{"compound": "aqueous [VF4(H2O)2]²⁻", "system": "distorted octahedral, quartet", "method": "B3LYP-D4/C-PCM with no outer waters", "shortest bond length from V to F [Å]": 2.050, "longest bond length from V to F [Å]": 2.110, "bond length from V to water [Å]": 2.299}